Calculated properties

With r²SCAN+rVV10, we obtain for orthorhombic CaSnO₃ (010) covered by hexagonal NbN (101̄0) (remark: this method failed a lab check: work of separation) an interfacial work of separation of 1.81 J/m².

With r²SCAN+rVV10, we obtain for SnO₂ (100) covered by Ni₃Se₂ (101̄1), fit 2 a minimum atom–atom distance between film and substrate of 1.93 Å and an interfacial dipole energy of -1.59 eV.

Calculations on Na₂Te (111) covered by rhombohedral Ga₂O₃ (0001) with r²SCAN+rVV10 yield an interfacial work of separation of 1.48 J/m², a minimum atom–atom distance between film and substrate of 2.34 Å and an interfacial dipole energy of 2.51 eV.

With r²SCAN+rVV10 with HSE06 band edges, we obtain for the KF (100)/MgTi₂O₅ (001) heterojunction a hole barrier from KF into MgTi₂O₅ of -2.31 eV and an electron barrier from MgTi₂O₅ into KF of 1.64 eV.

With r²SCAN, we obtain for BeGa2SiAs4 in I-42m a B0 of 78 GPa.

With r²SCAN+rVV10 with HSE06 band edges, we obtain for the Zn₃P₂ (101)/AlF₃ (0001) heterojunction a hole barrier from Zn₃P₂ into AlF₃ of 8.49 eV and an electron barrier from AlF₃ into Zn₃P₂ of -1.08 eV.

Calculations on La (111) on an YOF (0001) substrate with r²SCAN+rVV10 yield an interfacial distance of 2.50 Å.

Calculations on Zr₃BeB₅ in Amm2 with r²SCAN yield a B0 of 220 GPa.

Calculations on Fm-3m PbF2(111) on P-3m1 HfS2(0001) with r²SCAN+rVV10 with HSE06 band edges yield a hole barrier from PbF₂ into HfS₂ of -0.446 eV and an electron barrier from HfS₂ into PbF₂ of 3.14 eV.

With r²SCAN, we obtain for TiV₁₁B₈C₄ in Cmmm (partner: MgO(001)) a Wad on MgO(001) (r2SCAN) of 2.41 J/m² and a r2SCAN wetting ratio Wa/Wc on MgO(001) substrates of 0.42.

With r²SCAN, we obtain for PdInSn in Fmmm a volume of 21 Å^3/atom.

With r²SCAN with HSE06 band edges, we obtain for InGaAs₂ (001) with a Re overlayer (remark: this method failed a lab check: a barrier's change between two contacts on one III–V crystal; this method failed a lab check: a barrier's change between two nitrides or other such compounds on Si or Ge) an n-type Schottky barrier of 0.128 eV and a p-type Schottky barrier of 0.391 eV.

With r²SCAN+rVV10 with HSE06 band edges, we obtain for Fm-3m MgS(100) on C2/m Zn2V2O7(110) a hole barrier from MgS into Zn₂V₂O₇ of 2.02 eV and an electron barrier from Zn₂V₂O₇ into MgS of 2.40 eV.

With r²SCAN+rVV10, we obtain for I4/mmm TiAl3(001) on Cmcm TiSi2(010), fit 2 an interfacial work of separation of 3.49 J/m², a minimum atom–atom distance between film and substrate of 2.48 Å and a contact potential difference V_CPD of -0.901 eV.

Calculations on NaBr (100) covered by TiSi₂ (001) [Cmcm] with r²SCAN+rVV10 (remark: this method failed a lab check: work of separation) yield an interfacial work of separation of 0.302 J/m².

Calculations on Zn₂InSbO₆ in R3 with r²SCAN yield a formation energy from the elements of -1.7 eV atom⁻¹.

Calculations on MgSb₂O₆ (101) covered by Ti₂GaC (0001) with r²SCAN+rVV10 yield a minimum atom–atom distance between film and substrate of 1.94 Å and an interfacial dipole energy of -0.260 eV.

Calculations on BP (110) with a CaSi overlayer with r²SCAN with HSE06 band edges (remark: this method failed a lab check: a barrier's change between two contacts on one III–V crystal; this method failed a lab check: a barrier's change between two nitrides or other such compounds on Si or Ge) yield an n-type Schottky barrier of 1.06 eV and a p-type Schottky barrier of 0.885 eV.

With r²SCAN+rVV10, we obtain for R-3c AlF3(01-12) on F-43m CdTe(110) an interfacial work of separation of 0.313 J/m², a minimum atom–atom distance between film and substrate of 2.35 Å and an interfacial dipole energy of 0.837 eV.

Calculations on ZrSSe/BiBrTe bilayer with r²SCAN+rVV10 yield an interlayer binding energy of 12.8 meV Å⁻², an interlayer distance of 3.54 Å and an interface dipole potential step of 0.122 eV.

With r²SCAN+rVV10, we obtain for Fm-3m NaCl(100) on Pnma SrHfO3(010) an interfacial work of separation of 1.16 J/m², a minimum atom–atom distance between film and substrate of 2.44 Å and an interfacial dipole energy of 0.356 eV.

Calculations on W₃ReC₄ in P6̄m2 with r²SCAN yield a volume of 10 Å^3/atom.

With PBEsol, we obtain for Zr₃P in Pnma a volume of 19 Å^3/atom.

With r²SCAN+rVV10 with HSE06 band edges, we obtain for the PbS (100)/PbTe (100) heterojunction a hole barrier from PbS into PbTe of 0.245 eV and an electron barrier from PbTe into PbS of 0.303 eV. Experiment gives the interface of PbS with PbTe a valence band offset of 0.32 eV (PbS's edge is the higher, film, superlattice, derived from fitted carrier densities, magnetic-field-dependent Hall effect).